## CdI$_{2}$Cl$_{8}$ (space group C2/c)
r2SCAN+rVV10 results
occupation n_4d per Cd atom: 10
occupied Cd 4d band center relative to the valence band maximum: -7.15 eV
occupation n_5p per I atom: 4.0
occupation n_3p per Cl atom: 5.4
occupied Cl 3p band center relative to the valence band maximum: -1.98 eV

## Heusler Rh2CuSn (space group Fm-3m)
r²SCAN results
occupation n_4d per Rh atom: 8.5
E$_{F}$-referenced center of mass of the occupied Rh 4d partial DOS: -2.40 eV
occupation n_3d per Cu atom: 9.7
E$_{F}$-referenced center of mass of the occupied Cu 3d partial DOS: -2.32 eV
occupation n_5s per Sn atom: 1.3
E$_{F}$-referenced center of mass of the occupied Sn 5s partial DOS: -8.51 eV

## BiZrO4 (space group Cmmm)
r²SCAN results
occupation n_2p per O atom: 4.9
E$_{F}$-referenced center of mass of the occupied O 2p partial DOS: -3.64 eV

## NiGa(BO$_{3}$)$_{2}$ (space group P$\bar{1}$)
r2SCAN+U results
occupation n_3d per Ni atom: 8.0
occupied Ni 3d band center relative to the valence band maximum: -3.33 eV
occupation n_4s per Ga atom: 0.5
occupied Ga 4s band center relative to the valence band maximum: -6.86 eV
occupation n_4p per Ga atom: 0.8
occupied Ga 4p band center relative to the valence band maximum: -4.83 eV

## RbMnRu$_{2}$O$_{8}$ (space group P$\bar{1}$)
r²SCAN results
occupation n_2p per O atom: 4.8
occupied O 2p band center relative to the valence band maximum: -4.33 eV

## ordered Zr$_{1.5}$Ti$_{0.5}$Cu (space group P4mm)
r²SCAN results
occupation n_4d per Zr atom: 3.2
E$_{F}$-referenced center of mass of the occupied Zr 4d partial DOS: -1.70 eV
occupation n_3d per Ti atom: 2.9
E$_{F}$-referenced center of mass of the occupied Ti 3d partial DOS: -1.50 eV
occupation n_3d per Cu atom: 9.7
E$_{F}$-referenced center of mass of the occupied Cu 3d partial DOS: -3.53 eV

## C$_{20}$H$_{20}$MnN$_{2}$O$_{8}$ (space group P$\bar{1}$)
r2SCAN+rVV10 results
occupation n_2p per C atom: 2.5
occupied C 2p band center relative to the valence band maximum: -6.43 eV
occupation n_2p per O atom: 4.7
occupied O 2p band center relative to the valence band maximum: -5.27 eV

## MgRh$_{3}$B (space group Pm$\bar{3}$m)
r²SCAN results
occupation n_4d per Rh atom: 8.3
E$_{F}$-referenced center of mass of the occupied Rh 4d partial DOS: -2.50 eV
occupation n_2p per B atom: 2.5
E$_{F}$-referenced center of mass of the occupied B 2p partial DOS: -4.41 eV

## LiCrP$_{2}$Se$_{6}$ (space group C2)
r2SCAN+rVV10 results
occupation n_3d per Cr atom: 4.7
occupied Cr 3d band center relative to the valence band maximum: -1.94 eV
occupation n_3p per P atom: 3.0
occupation n_4p per Se atom: 4.5
occupied Se 4p band center relative to the valence band maximum: -2.50 eV

## Gd$_{2}$Mo$_{2}$C$_{3}$ (space group C2/m)
r²SCAN results
occupation n_5d per Gd atom: 2.1
occupation n_4f per Gd atom: 7.0
E$_{F}$-referenced center of mass of the occupied Gd 4f partial DOS: -4.47 eV
occupation n_4d per Mo atom: 4.9
E$_{F}$-referenced center of mass of the occupied Mo 4d partial DOS: -3.01 eV
occupation n_2p per C atom: 3.1

## BaCuS2 (space group P4/nmm)
r²SCAN results
occupation n_5p per Ba atom: 6.0
E$_{F}$-referenced center of mass of the occupied Ba 5p partial DOS: -12.29 eV
occupation n_3d per Cu atom: 9.6
E$_{F}$-referenced center of mass of the occupied Cu 3d partial DOS: -2.61 eV
occupation n_3p per S atom: 5.1
E$_{F}$-referenced center of mass of the occupied S 3p partial DOS: -2.47 eV

## FeAsP (space group Pmn2$_{1}$)
r²SCAN results
occupation n_3p per P atom: 3.4
occupied P 3p band center relative to the valence band maximum: -3.81 eV